Computed values

1. a-SiO<sub>2</sub> with an OH site density of 4.1 sites/nm², tricarbonyl(1,3-cyclohexadiene)ruthenium adsorbed on a full inhibitor layer of acetic acid (bound by AcOH + OH* → C2H3O2* + H2O; 3.4 per nm²), less one molecule per cell,, slab cell with a surface area of 1.45 nm²: optB88-vdW//r²SCAN+rVV10 (remark: not checked against measurements; one patch of a glass that a learned potential made; the slab has a lower form) non-dissociative adsorption energy (negative if bound) -0.87 eV
2. TiN (100), bare, MoOCl4 adsorbed on a full inhibitor layer of ethanol (bound by EtOH → C2H5O* + ½ H2; 6.7 per nm²), slab cell with a surface area of 1.78 nm²: r²SCAN+rVV10 (remark: not checked against measurements; the adsorbed precursor is ionized, so this holds only at about one per cell) non-dissociative adsorption energy (negative if bound) -1.78 eV
3. bare W(110), HfCl4 adsorbed on a full inhibitor layer of 1,2,4-triazole (bound by triazole → C2H3N3*; 2.7 per nm²), 1.48 nm² cell: rev-vdW-DF2//r²SCAN+rVV10 (remark: not checked against measurements) non-dissociative adsorption energy (negative if bound) -1.52 eV
4. clean Ru(0001) surface, tricarbonyl(trimethylenemethane)ruthenium adsorbed on a full inhibitor layer of iodoethane (bound by EtI → C2H4* + I* + ½ H2; 2.5 per nm²), slab cell with a surface area of 1.57 nm²: optB88-vdW//r²SCAN+rVV10 (remark: not checked against measurements) non-dissociative adsorption energy (negative if bound) -0.72 eV
5. bare Mo(110), bis(ethylbenzene)molybdenum adsorbed on a full inhibitor layer of bis(dimethylamino)dimethylsilane (bound by SiMe2(NMe2)2 → SiC6H17N2* + ½ H2; 2.0 per nm²), 1.54 nm² cell: optB88-vdW//r²SCAN+rVV10 (remark: not checked against measurements; a structure isn't fully relaxed) non-dissociative adsorption energy (negative if bound) -1.08 eV
6. amorphous Si<sub>3</sub>N<sub>4</sub> with surface densities of 4.3 NH<sub>2</sub> and 4.3 NH per nm², MoOF4 adsorbed on a full inhibitor layer of acetylacetone (enol) (bound by Hacac + NH2* → C5H7O2* + NH3; 3.4 per nm²), less one molecule per cell,, slab cell with a surface area of 1.16 nm²: optB88-vdW//r²SCAN+rVV10 (remark: not checked against measurements; one patch of a glass that a learned potential made; the slab has a lower form) non-dissociative adsorption energy (negative if bound) -1.27 eV
7. a-Al<sub>2</sub>O<sub>3</sub> with an OH site density of 7.2 sites/nm², MoCl5 adsorbed on a full inhibitor layer of butanoic acid (bound by nPrCOOH + OH* → C4H7O2* + H2O; 4.5 per nm²), slab cell with a surface area of 1.11 nm²: rev-vdW-DF2//r²SCAN+rVV10 (remark: not checked against measurements; one patch of a glass that a learned potential made; the slab has a lower form) non-dissociative adsorption energy (negative if bound) -0.52 eV
8. clean Cu(111) surface, HfCl4 adsorbed on a full inhibitor layer of pyrrole (bound by pyrrole → C4H4N* + ½ H2; 4.0 per nm²), less one molecule per cell,, slab cell with a surface area of 1.48 nm²: optB88-vdW//r²SCAN+rVV10 (remark: not checked against measurements; the inhibitors move aside, over an unknown barrier) non-dissociative adsorption energy (negative if bound) -1.82 eV
9. a-TiO<sub>2</sub> with an OH site density of 4.1 sites/nm², H2 adsorbed on a full inhibitor layer of (dimethylamino)trimethylsilane (bound by SiMe3(NMe2) + H* → SiC3H9* + C2H7N; 3.4 per nm²), slab cell with a surface area of 1.46 nm²: r²SCAN+rVV10 (remark: this method missed its lab check on layers' densities and losses; one patch of a glass that a learned potential made) non-dissociative adsorption energy (negative if bound) -0.10 eV